Within r2SCAN, a Pb substitutional on In in Ca5In in P4/mmm (site fraction 1/4) is found to have a ΔV/V (per-atom volumes) of 0.412 %.
Within r2SCAN, a Pb substitutional on Au in AuCl in I4_1/amd (site fraction 1/16) (remark: doubtful: two programs disagree under PBEsol) is found to have a ΔV/V (per-atom volumes) of 2.598 %.
Within r2SCAN, a F substitutional on O (next to 2 Nb) in KNbO3 in P4mm (site fraction 1/24) is found to have a ΔV/V (per-atom volumes) of -0.357 %.
A Sb substitutional on Ti in MgTiF6 in R-3 (site fraction 1/4) was studied in r2SCAN (remark: doubtful: the cells may differ in a second way, such as a distortion that only some of them made, so their differences needn't come from the stated change), where its ΔV/V (per-atom volumes) equals -5.186 %.
A Hf substitutional on vanadium in tetragonal scheelite BiVO4 in I4_1/a (site fraction 1/4) was studied in r2SCAN (remark: doubtful), where its ΔV/V (per-atom volumes) equals 1.508 %.
A Cd substitutional on Tl in Tl2TcF6 in P-3m1 (site fraction 1/6) was studied in r2SCAN, where its ΔV/V (per-atom volumes) equals 1.423 %.
S substituting for C in rhombohedral graphite (C) in R-3m (1 in 50) was studied in r2SCAN+rVV10 (remark: doubtful: the k-mesh, or the interpolation on it, may be too coarse), where its ΔV/V (per-atom volumes) equals 3.854 %.
Within r2SCAN, a Ga substitutional on In in CuInSn2 in P4/mmm (Ga doping level: 25%) is found to have a ΔV/V (per-atom volumes) of -2.393 %.
Within r2SCAN, a Ge substitutional on Al (site 1 of 4) in Mg3LaAl8 in P3m1 (Ge doping level: 4.17%) is found to have a ΔV/V (per-atom volumes) of -0.065 %.
A Mn substitutional on vanadium in B2 VRu in Pm-3m (site fraction 1/16) was studied in r2SCAN (remark: doubtful: the cells may be in different spin or electronic states, so their differences needn't come from the stated change), where its ΔV/V (per-atom volumes) equals 1.000 %.
Within r2SCAN, a Ti substitutional on vanadium in V4AlSe8 in F-43m (site fraction 1/8) (remark: doubtful: the reference from which the result counts may be unsound) is found to have a ΔV/V (per-atom volumes) of 2.432 %.
Within r2SCAN, a Pt substitutional on Fe (site 4 of 4) in Fe7Co5Ni2 in P4/mmm (Pt doping level: 14.3%) is found to have a ΔV/V (per-atom volumes) of 1.639 %.